Computed values

With r²SCAN+rVV10, we obtain for the reaction O-H* + O-ZnEt* → (O)2Zn* + C2H6 (later ligand exchange; following O-H* + ZnEt2 → O-ZnEt* + C2H6; the grafted Zn is bonded to one O and one OH of the surface) on hydroxylated (111) surface of bixbyite-type In2O3, bearing 3.4 bridging OH groups per square nanometre (surface supercell of 1.78 nm²) (remark: the saddle covers only part of the step) a zero-point vibrational energy correction to the barrier height of -0.10 eV.
Calculations on the gas-phase reaction MoPhCl5 → MoCl5 + Ph with a collision-limit estimate on ωB97M(2)//PBE0-D3(BJ) (remark: not checked against measurements) yield a common logarithm of an upper bound on the high-pressure-limit rate constant in s⁻¹ at 200 °C of 8.4, a common logarithm of an upper bound on the high-pressure-limit rate constant in s⁻¹ at 300 °C of 10.2 and a common logarithm of an upper bound on the high-pressure-limit rate constant in s⁻¹ at 400 °C of 11.5.
With HSE06 ΔSCF on r²SCAN geometries, we obtain for a hydrogen interstitial defect next to the sulfur vacancy (H_i–V_S) in 2H-WS2 (2H polytype, at the measured lattice, charge +1, atom: S with 3 W at 2.39 to 2.41 Å, 4.0 Å from the defect) (remark: such values missed their lab check, which had only other elements) a S 2p binding energy shift with respect to the pristine bulk of 0.55 eV.
Calculations on an O atom (bonded to 2 In, 1 Ga and 1 Zn; 2.82 Å from the defect) at an O vacancy holding one H (charge +1; as H on metal; the missing O was bonded to 1 In, 1 Ga and 1 Zn; nearest metals Ga at 1.6 Å, In at 2.1 Å, Zn at 2.4 Å, Zn at 3.2 Å and Zn at 3.3 Å) in a-In–Ga–Zn–O with cation ratio In:Ga:Zn = 1:1:2 with LAK on r²SCAN geometries (remark: such values missed their lab check; a learned potential made the glass) yield a ¹⁷O quadrupolar coupling constant C_Q of -1.95 MHz.
With LAK on r²SCAN geometries, we obtain for an In atom (bonded to 6 O at 2.09 to 2.52 Å) in low-density a-InGaZnO4 (ρ = 5.53 g/cm³) (quenched structure 6, no defects) (remark: such values missed their lab check, which had only other elements; a learned potential made the glass) a quadrupole coupling constant C_Q of ¹¹⁵In of 223 MHz.
Calculations on H2 on Ru(0001) with optB88-vdW//rev-vdW-DF2 (remark: the same calculation in rev-vdW-DF2 missed its lab check) yield an energy of adsorption (negative = exothermic) of -0.44 eV.
With DFT (r2SCAN), we obtain for hydrogen diffusing interstitially in Ni3Al (Pm-3m, cubic) (at the highest-energy saddle point for 3D diffusion, H coordinated by 2 Ni and 1 Al) (remark: run without spin, though r2SCAN would give the crystal moments) a lower vibrational energy ħω of H perpendicular to the migration path (host atoms fixed) of 150 meV and a ħω of H (stiffer of two modes perpendicular to the path, fixed host) of 263 meV.
With DFT (r2SCAN), we obtain for amorphous TiSi with one Ti atom replaced by Al (mean value over the sites sampled) (remark: not checked against measurements; a learned potential made the glass) a substitutional defect formation energy (bulk Al and bulk Ti reservoirs) of 1.22 eV.
Calculations on CoCp(CO)2 adsorbed on bare monoclinic HfO2(-111) (associative (non-dissociative) adsorption at 0.76 nm⁻²) with r²SCAN+rVV10 (remark: not checked against measurements) yield an adsorption energy, defined as E(adsorbate/surface) − E(surface) − E(free adsorbate) of -1.62 eV.
Calculations on the reaction MoF6 → MoF6* (between the inhibitors) at a full inhibitor layer of butylphosphonic acid (bound by BuPO3H2 → PC4H10O3* + ½ H2; 5.6 per nm²), less one molecule per cell, on clean TiN(100) surface (lateral cell area 1.78 nm², under 10 Pa of gas) with transition-state theory on optB88-vdW//r²SCAN+rVV10 (remark: not checked against measurements; from a constrained structure, not a true saddle; the adsorbed precursor is ionized, so this holds only at about one per cell; the top may be a constrained point on the way into the layer; with estimated vibrations) yield a log10 k_fwd (k_fwd in s⁻¹, adsorbed reactant) at 400 °C of 9.2.
Calculations on aqueous [Ru(C2H5O7P2)(H2O)4] (octahedral, doublet, ligand bound by 2 phosphoryl O, protonated at alcohol O and phosphoryl O; ligand, in any protonation state: 1-hydroxyethane-1,1-diphosphonate) with B3LYP-D4/C-PCM with 12 explicit outer waters yield an average Ru–O(phosphoryl) bond length of 2.026 Å, an average Ru–OH₂ bond length of 2.075 Å, a no. of H-bonds donated to outer H₂O of 7 and a number of hydrogen bonds accepted from outer-sphere water molecules of 6.
Calculations on a Ga atom (bonded to 5 O at 1.83 to 2.28 Å) in amorphous Ga2O3 (defect-free, quenched sample 2) with DFT (r2SCAN) (remark: such values missed their lab check; a learned potential made the glass) yield a C_Q(⁷¹Ga) of -15.1 MHz and a quadrupolar asymmetry of 0.80.
Calculations on defect complex of an oxygen vacancy and an added nitrogen atom near the a-HfO2/a-In3GaZn2O8 heterointerface (a-In3GaZn2O8 side of interface 1, d = 6.4 Å) with hybrid DFT (HSE06) (remark: one site in one model; shallow levels aren't counted; includes a wider rearrangement of the stack) yield an energetically favored charge state with the Fermi level at the top of the valence band of amorphous In3GaZn2O8 of 3 e and a stable charge state at the CBM of amorphous In3GaZn2O8 of -1 e.
With HSE06 on r²SCAN+rVV10 geometries, we obtain for monoclinic (P21/c) Hf0.5Zr0.5O2 with V on 6.25% of cation sites and N on 3.12% of anion sites (fully relaxed, single Hf15Zr15V2O62N2 SQS) (remark: not checked against measurements) an energy relative to the polar orthorhombic Pca2_1 phase of -68.0 meV per formula unit.
With G0W0@PBEsol on r²SCAN+rVV10 geometries, we obtain for K2NiF4-type Ba2ZrO4 (remark: not checked against measurements; functionals give different space groups) a calculated energy band gap of 5.20 eV.
With hybrid DFT (HSE06), we obtain for a nitrogen–gallium divacancy (V_N–V_Ga) in GaN (charge +3, spin 3/2, about Cs symmetry, nucleus: N with 4 Ga at 1.93 to 1.96 Å, 2.99 Å from the atom with the most spin, mean of 2 alike) (remark: a state with opposed spins is lower; the ground state is unsure) a ¹⁴N isotropic hyperfine coupling constant of 1.56 MHz, a ¹⁴N anisotropic hyperfine constant b (A∥ = a + 2b) of 0.81 MHz, an e²Qq/h (¹⁴N) of 0.21 MHz, a η_EFG of 0.50, a net unpaired spin inside the atomic Voronoi polyhedron of 0.042 electrons and a s-orbital spin population in the atom's PAW sphere of 0.002 electrons.
Calculations on gaseous Fe(allyl)⁻ (quintet, anion of: (allyl)iron) with r²SCAN-D4//ωB97X-D3(BJ) (remark: the triplet is spin-contaminated, so the true gap may differ much) yield a triplet–quintet electronic energy gap, E(triplet) − E(quintet) of 0.49 eV.
With DFT (r2SCAN), we obtain for Si on C's site in 4H-SiC (P63mc) (4H polytype, charge 0, C3v symmetry, local vibrational mode: the highest of 2, mainly a stretch of Si-Si, in a phonon gap) (remark: its lab check passed, but had no case like this) a harmonic wavenumber ν̃ of 680 1/cm, a harmonic LVM frequency ω with ³⁰Si instead of ²⁸Si as the defect Si atom of 669 1/cm and a harmonic wavenumber (³⁰Si in place of ²⁸Si at a Si 2.15 Å from the defect's Si) of 672 cm-1.
With r²SCAN+rVV10//rev-vdW-DF2, we obtain for the reaction CH3CH2C* → CH3CHC* + H* on Ni/Si-terminated NiSi(111) (remark: not checked against measurements) an energy change of the surface reaction, each species adsorbed on its own of -0.46 eV.
Calculations on InP (F-43m) with Te on 3.7% of the P sites (7.3×10²⁰ cm⁻³) (periodic array of neutral dopants, at the undoped r2SCAN+rVV10 lattice, no spin-orbit coupling) with DFT (r2SCAN) (remark: not checked against measurements) yield a free electrons per dopant of 1.
With DFT (r2SCAN), we obtain for Si at the Σ9 (221)[1-10] symmetric tilt boundary in face-centred cubic Rh (on Rh sites, solute coverage 4.62 atoms/nm²) a shortest Si–Rh interatomic distance of 2.33 Å, a min. Si-Si interatomic distance, d_min of 2.69 Å, a Bader partial charge on the Si solute of 1.15 e and a solute-induced expansion normal to the boundary (relative to the clean boundary) of -0.25 Å.
With DFT (r2SCAN), we obtain for an In atom (bonded to 6 O; 2.62 Å from the defect) at an O vacancy holding two H (charge +2; as one H on metal and a hydroxyl; the missing O was bonded to 2 In and 2 Ga; nearest metals Ga at 2.0 Å, In at 2.2 Å, Ga at 2.2 Å, In at 2.7 Å and Ga at 3.4 Å) in a-InGaO (In:Ga = 3:1) (remark: such values missed their lab check, which had only other elements; a learned potential made the glass) a quadrupole coupling constant C_Q of ¹¹⁵In of 189 MHz and a quadrupolar asymmetry of 0.79.
Calculations on a Zn atom (bonded to 4 O; to 5 O without the defect; 2.67 Å from the defect) at interstitial H (charge +1; as a hydroxyl; nearest metals Zn at 2.3 Å, In at 2.4 Å, Ga at 2.5 Å, Zn at 2.7 Å and In at 3.0 Å) in a-In–Ga–Zn–O with cation ratio In:Ga:Zn = 4:2:3 with LAK on r²SCAN geometries (remark: such values missed their lab check; a learned potential made the glass; includes a lasting rearrangement of the glass; the sign means little, as η is near 1) yield a ⁶⁷Zn quadrupolar coupling constant C_Q of -9.6 MHz.
With optB88-vdW//rev-vdW-DF2, we obtain for SiBr2I on Si-terminated tetragonal WSi2(112) (remark: the same calculation in rev-vdW-DF2 missed its lab check) a formation energy relative to HBr(g), SiH4(g), HI(g) and H2(g) of -3.76 eV.